Simulation summary

With revPBE+D3(BJ), we obtain for ordered Mg0.5Zn0.5O (P4/mmm) an energy of mixing ΔE_mix (reference states: MgO and ZnO, both in space group Fm-3m) of -3.195 meV/atom.